{"formula": "alpha-Al2O3", "sg": "R-3c", "case": "C on O's site next to Mg on Al's site, charge -1, spin 1, about C1 symmetry, nucleus: Al with 5 O at 1.85 to 1.99 Å and 1 C at 2.07 Å, 2.07 Å from the atom with the most spin", "xc": "DD-PBE0 on HSE06 geometries", "quadrupole coupling eQVzz/h of ²⁷Al [MHz]": -3.63, "net spin on the atom (in its Voronoi cell) [electrons]": 0.064}